Computed values

crystal	space group	functional	result
NiPt$_{5}$Sb	P4/mmm	r2SCAN	electrons per atom (filled shells, Ni 3d) 8.6; band centre from the Fermi level (filled shells, Ni 3d) -2.39 eV; electrons per atom (filled shells, Pt 5d) 9.0; band centre from the Fermi level (filled shells, Pt 5d) -3.31 eV; electrons per atom (filled shells, Sb 5s) 1.6; band centre from the Fermi level (filled shells, Sb 5s) -10.45 eV
LiAu3Sn4	P63mc	r2SCAN	electrons per atom (filled shells, Au 5d) 9.6; band centre from the Fermi level (filled shells, Au 5d) -5.25 eV; electrons per atom (filled shells, Sn 5s) 1.6; band centre from the Fermi level (filled shells, Sn 5s) -7.15 eV; electrons per atom (filled shells, Sn 5p) 2.7; band centre from the Fermi level (filled shells, Sn 5p) -3.29 eV
Pb$_{2}$TcF$_{8}$	C2/m	r2SCAN	electrons per atom (filled shells, F 2p) 5.6; band centre from the valence band top (filled shells, F 2p) -3.88 eV
Mg3RhPd	Cmcm	r2SCAN	electrons per atom (filled shells, Rh 4d) 9.0; band centre from the Fermi level (filled shells, Rh 4d) -2.05 eV; electrons per atom (filled shells, Pd 4d) 9.6; band centre from the Fermi level (filled shells, Pd 4d) -3.35 eV
TiGaAl$_{2}$	I4/mmm	r2SCAN	electrons per atom (filled shells, Al 3p) 2.2; band centre from the Fermi level (filled shells, Al 3p) -3.57 eV
CaYb(CN$_{2}$)I$_{2}$	Cm	r²SCAN+rVV10	electrons per atom (filled shells, N 2p) 4.0; band centre from the valence band top (filled shells, N 2p) -6.62 eV; electrons per atom (filled shells, I 5p) 5.5; band centre from the valence band top (filled shells, I 5p) -4.47 eV
Gd3Sb5O12	I-43m	r2SCAN	electrons per atom (filled shells, Gd 5d) 1.1; band centre from the valence band top (filled shells, Gd 5d) -3.26 eV; electrons per atom (filled shells, Gd 4f) 7.1; band centre from the valence band top (filled shells, Gd 4f) -2.80 eV; electrons per atom (filled shells, Sb 5s) 1.5; band centre from the valence band top (filled shells, Sb 5s) -5.98 eV
Mg$_{2}$FeTaO$_{6}$	P2$_{1}$/m	r²SCAN+U	electrons per atom (filled shells, Fe 3d) 5.6; band centre from the valence band top (filled shells, Fe 3d) -5.66 eV; electrons per atom (filled shells, Ta 5d) 2.4; band centre from the valence band top (filled shells, Ta 5d) -4.51 eV; electrons per atom (filled shells, O 2p) 5.2; band centre from the valence band top (filled shells, O 2p) -2.84 eV
La2ScNi2	P4/mbm	r2SCAN	electrons per atom (filled shells, La 5d) 2.5; band centre from the Fermi level (filled shells, La 5d) -1.86 eV; electrons per atom (filled shells, La 4f) 0.2; band centre from the Fermi level (filled shells, La 4f) -1.37 eV; electrons per atom (filled shells, Sc 3d) 1.7; band centre from the Fermi level (filled shells, Sc 3d) -1.19 eV
YRu$_{2}$Ga$_{2}$	I4/mmm	r2SCAN	electrons per atom (filled shells, Ga 4p) 2.1; band centre from the Fermi level (filled shells, Ga 4p) -3.09 eV
Bi$_{2}$ZnPdO$_{6}$	R3	r2SCAN	electrons per atom (filled shells, Bi 6s) 1.8; band centre from the valence band top (filled shells, Bi 6s) -8.68 eV; electrons per atom (filled shells, Bi 6p) 1.3; band centre from the valence band top (filled shells, Bi 6p) -3.80 eV; electrons per atom (filled shells, Zn 3d) 9.9; band centre from the valence band top (filled shells, Zn 3d) -5.26 eV
AgAuSn$_{2}$	P2$_{1}$/m	r2SCAN	electrons per atom (filled shells, Sn 5p) 2.6; band centre from the Fermi level (filled shells, Sn 5p) -3.44 eV
Cs$_{2}$PbGeO$_{4}$	Pmmn	r2SCAN	electrons per atom (filled shells, Ge 4s) 0.5; band centre from the valence band top (filled shells, Ge 4s) -6.51 eV; electrons per atom (filled shells, Ge 4p) 1.0; band centre from the valence band top (filled shells, Ge 4p) -3.33 eV; electrons per atom (filled shells, O 2p) 5.1; band centre from the valence band top (filled shells, O 2p) -1.71 eV
ordered Hg$_{0.5}$Zn$_{0.5}$Te	Pna2$_{1}$	r²SCAN+rVV10	electrons per atom (filled shells, Hg 5d) 10; band centre from the valence band top (filled shells, Hg 5d) -6.97 eV; electrons per atom (filled shells, Zn 3d) 10; band centre from the valence band top (filled shells, Zn 3d) -7.08 eV; electrons per atom (filled shells, Te 5s) 1.9; band centre from the valence band top (filled shells, Te 5s) -11.30 eV
SrPdGaSi$_{2}$	I$\bar{4}$m2	r2SCAN	electrons per atom (filled shells, Si 3p) 3.1; band centre from the Fermi level (filled shells, Si 3p) -3.51 eV
LiCu$_{2}$BP$_{2}$O$_{8}$(OH)$_{2}$	P2$_{1}$2$_{1}$2$_{1}$	r²SCAN+U	electrons per atom (filled shells, P 3p) 1.1; band centre from the valence band top (filled shells, P 3p) -5.37 eV; electrons per atom (filled shells, O 2p) 5.1; band centre from the valence band top (filled shells, O 2p) -3.25 eV
Mg2CoWO6	No. 14	r²SCAN+U	electrons per atom (filled shells, Co 3d) 7.2; band centre from the valence band top (filled shells, Co 3d) -2.43 eV; electrons per atom (filled shells, W 5d) 3.0; band centre from the valence band top (filled shells, W 5d) -5.00 eV; electrons per atom (filled shells, O 2p) 5.1; band centre from the valence band top (filled shells, O 2p) -3.07 eV
ordered Rb$_{0.5}$K$_{0.5}$ZnAs$_{0.5}$P$_{0.5}$	P3m1	r²SCAN+rVV10	electrons per atom (filled shells, Rb 4p) 6.0; band centre from the valence band top (filled shells, Rb 4p) -12.12 eV; electrons per atom (filled shells, K 3p) 6.0; band centre from the valence band top (filled shells, K 3p) -14.55 eV; electrons per atom (filled shells, Zn 3d) 10; band centre from the valence band top (filled shells, Zn 3d) -7.23 eV
YAu$_{4}$Bi	P6/mmm	r2SCAN	electrons per atom (filled shells, Bi 6p) 3.3; band centre from the Fermi level (filled shells, Bi 6p) -3.40 eV
Sr$_{2}$Pd$_{3}$ZnGe$_{4}$	P$\bar{4}$m2	r2SCAN	electrons per atom (filled shells, Ge 4p) 3.2; band centre from the Fermi level (filled shells, Ge 4p) -2.85 eV
YTi2Pt2In3	Amm2	r2SCAN	electrons per atom (filled shells, In 5s) 1.1; band centre from the Fermi level (filled shells, In 5s) -6.12 eV; electrons per atom (filled shells, In 5p) 2.3; band centre from the Fermi level (filled shells, In 5p) -3.11 eV
Cs4PbU3S12	Im-3m	r²SCAN+rVV10	electrons per atom (filled shells, Cs 5p) 6.0; band centre from the valence band top (filled shells, Cs 5p) -7.34 eV; electrons per atom (filled shells, Pb 6s) 1.8; band centre from the valence band top (filled shells, Pb 6s) -6.88 eV; electrons per atom (filled shells, Pb 6p) 1.6; electrons per atom (filled shells, U 6d) 3.0
Pb10ZnCr6Si2O32F2	P-1	r2SCAN	electrons per atom (filled shells, Cr 3d) 3.9; band centre from the valence band top (filled shells, Cr 3d) -3.98 eV; electrons per atom (filled shells, Si 3p) 0.9; band centre from the valence band top (filled shells, Si 3p) -3.61 eV; electrons per atom (filled shells, O 2p) 4.8; band centre from the valence band top (filled shells, O 2p) -2.44 eV
C$_{3}$H$_{10}$Cl$_{2}$N$_{2}$Pd	Pbcm	r²SCAN+rVV10	electrons per atom (filled shells, C 2p) 2.9; band centre from the valence band top (filled shells, C 2p) -5.68 eV; electrons per atom (filled shells, Cl 3p) 5.5; band centre from the valence band top (filled shells, Cl 3p) -2.70 eV